First-principles data

| Crystal | Method | E_TS − E_IS, with the adsorbed reactant as initial state [eV] |
|---|---|---|
| I stripping from SiIOC(CH3)(CHC(CH3)(O))* to SiOC(CH3)(CHC(CH3)(O))* + I* on ScSi(010) with Sc/Si termination (axes c < a < b) | RPBE//rev-vdW-DF2 | 0.02 |